First-principles data

According to DFT (r2SCAN), ScMg2 (#191) (remark: metallic, and in good metals electrons carry most of the heat) has a Pugh's ductility index (B/G) of 1.64, a longitudinal acoustic velocity of 6.19 km s⁻¹, a transverse sound velocity of 3.59 km s⁻¹, an average elastic wave velocity v_m of 3.98 km s⁻¹, a θ_D of 415 K and a κ_min of 0.91 W/m-K. At the DFT (r2SCAN) level, YPd2Au (#123) (remark: metallic, and in good metals electrons carry most of the heat) shows a Pugh's ductility index (B/G) of 2.72, a longitudinal acoustic velocity of 4.17 km s⁻¹, a transverse sound velocity of 2.07 km s⁻¹, an average elastic wave velocity v_m of 2.32 km s⁻¹, a θ_D of 265 K and a κ_min of 0.68 W/m-K. According to DFT (r2SCAN), Sc2MgMnC (#123) (remark: metallic, and in good metals electrons carry most of the heat) has a Pugh's ductility index (B/G) of 1.20, a longitudinal acoustic velocity of 7.35 km s⁻¹, a transverse sound velocity of 4.62 km s⁻¹, an average elastic wave velocity v_m of 5.08 km s⁻¹, a θ_D of 588 K and a κ_min of 1.4 W/m-K. According to DFT (r2SCAN), AuIn4 (Ccce) (remark: metallic, and in good metals electrons carry most of the heat) has a Pugh's ductility index (B/G) of 4.28, a longitudinal acoustic velocity of 2.78 km s⁻¹, a transverse sound velocity of 1.17 km s⁻¹, an average elastic wave velocity v_m of 1.33 km s⁻¹, a θ_D of 135 K and a κ_min of 0.33 W/m-K. According to DFT (r2SCAN), MoCr3B4 (Imm2) (remark: metallic, and in good metals electrons carry most of the heat) has a Pugh's ductility index (B/G) of 1.20, a longitudinal acoustic velocity of 9.10 km s⁻¹, a transverse sound velocity of 5.72 km s⁻¹, an average elastic wave velocity v_m of 6.29 km s⁻¹, a θ_D of 905 K and a κ_min of 2.7 W/m-K. At the DFT (r2SCAN) level, BaScZn4 (#191) (remark: metallic, and in good metals electrons carry most of the heat) shows a Pugh's ductility index (B/G) of 2.34, a longitudinal acoustic velocity of 3.92 km s⁻¹, a transverse sound velocity of 2.04 km s⁻¹, an average elastic wave velocity v_m of 2.29 km s⁻¹, a θ_D of 242 K and a κ_min of 0.56 W/m-K. According to DFT (r2SCAN), LaMg2In2 (#139) (remark: metallic, and in good metals electrons carry most of the heat) has a Pugh's ductility index (B/G) of 1.48, a longitudinal acoustic velocity of 4.34 km s⁻¹, a transverse sound velocity of 2.59 km s⁻¹, an average elastic wave velocity v_m of 2.86 km s⁻¹, a θ_D of 285 K and a κ_min of 0.59 W/m-K. At the DFT (r2SCAN) level, V2RuB2 (Cmmm) (remark: metallic, and in good metals electrons carry most of the heat) shows a Pugh's ductility index (B/G) of 1.39, a longitudinal acoustic velocity of 8.74 km s⁻¹, a transverse sound velocity of 5.30 km s⁻¹, an average elastic wave velocity v_m of 5.86 km s⁻¹, a θ_D of 811 K and a κ_min of 2.3 W/m-K. At the DFT (r2SCAN) level, BaZrN2 (#129) shows a Pugh's ductility index (B/G) of 2.53, a longitudinal acoustic velocity of 5.31 km s⁻¹, a transverse sound velocity of 2.70 km s⁻¹, an average elastic wave velocity v_m of 3.03 km s⁻¹, a θ_D of 342 K and a κ_min of 0.86 W/m-K. According to DFT (r2SCAN), NdMo6S8 (R-3) (remark: metallic, and in good metals electrons carry most of the heat) has a Pugh's ductility index (B/G) of 1.91, a longitudinal acoustic velocity of 5.19 km s⁻¹, a transverse sound velocity of 2.88 km s⁻¹, an average elastic wave velocity v_m of 3.21 km s⁻¹, a θ_D of 361 K and a κ_min of 0.87 W/m-K. According to DFT (r2SCAN), CaPd8 (#139) (remark: metallic, and in good metals electrons carry most of the heat) has a Pugh's ductility index (B/G) of 3.18, a longitudinal acoustic velocity of 4.45 km s⁻¹, a transverse sound velocity of 2.10 km s⁻¹, an average elastic wave velocity v_m of 2.36 km s⁻¹, a θ_D of 280 K and a κ_min of 0.76 W/m-K. At the DFT (r2SCAN) level, HfMnAs2 (#164) (remark: metallic, and in good metals electrons carry most of the heat) shows a Pugh's ductility index (B/G) of 1.48, a longitudinal acoustic velocity of 4.49 km s⁻¹, a transverse sound velocity of 2.68 km s⁻¹, an average elastic wave velocity v_m of 2.96 km s⁻¹, a θ_D of 331 K and a κ_min of 0.77 W/m-K. According to DFT (r2SCAN), La3GaO6 (#36) has a Pugh's ductility index (B/G) of 2.64, a longitudinal acoustic velocity of 5.53 km s⁻¹, a transverse sound velocity of 2.77 km s⁻¹, an average elastic wave velocity v_m of 3.11 km s⁻¹, a θ_D of 369 K and a κ_min of 0.98 W/m-K. At the DFT (r2SCAN) level, Zr2TiO6 (#136) shows a Pugh's ductility index (B/G) of 2.10, a longitudinal acoustic velocity of 8.46 km s⁻¹, a transverse sound velocity of 4.56 km s⁻¹, an average elastic wave velocity v_m of 5.09 km s⁻¹, a θ_D of 662 K and a κ_min of 1.9 W/m-K. According to r²SCAN+U, Mn3CrO6 (#1) has a Pugh's ductility index (B/G) of 2.31, a longitudinal acoustic velocity of 7.67 km s⁻¹, a transverse sound velocity of 4.02 km s⁻¹, an average elastic wave velocity v_m of 4.50 km s⁻¹, a θ_D of 618 K and a κ_min of 1.9 W/m-K. According to DFT (r2SCAN), CaIrAl5 (#123) (remark: metallic, and in good metals electrons carry most of the heat) has a Pugh's ductility index (B/G) of 1.35, a longitudinal acoustic velocity of 6.19 km s⁻¹, a transverse sound velocity of 3.78 km s⁻¹, an average elastic wave velocity v_m of 4.18 km s⁻¹, a θ_D of 473 K and a κ_min of 1.1 W/m-K.